First-principles data

Cd4HgO5 (I4/m)
functional: HSE06
calculated band gap: 0.00 eV